First-principles data

## MnGa15As15Se (Cm), (011) surface
r2SCAN meta-GGA results
γ_surf: 0.7 J m⁻²